- strontium monogermanide(001) slab in P212121: r2SCAN surface energy 0.66 J/m^2
- In2Se5 in C2/m, (001) surface: r²SCAN+rVV10 (remark: perhaps lowered by a distortion) surface energy 0.19 J/m^2
- ThZn4Y2O4S5(001) slab in P-4m2: r2SCAN surface energy 0.76 J/m^2
- ZnCuAgSiSe4(101) slab in I-4: r2SCAN (remark: may be polar) surface energy 0.42 J/m^2